Compound & Theory & Remark & Log10 of the forward rate constant in s⁻¹ (200 °C) & Log10 of the forward rate constant in s⁻¹ (300 °C) & Log10 of the forward rate constant in s⁻¹ (400 °C) & Log10 of the backward rate constant in s⁻¹ (300 °C, per site at unit coverages) & Log10 of the reaction probability per collision from the gas (300 °C) \\
\hline
the reaction CpH* → (Cp)* + H* on Ir(100) & harmonic transition-state theory on r²SCAN+rVV10//rev-vdW-DF2 & the same calculation in rev-vdW-DF2 missed its lab check on barriers & 11.8 & 12.1 & 12.4 & 2.9 & 0.0 \\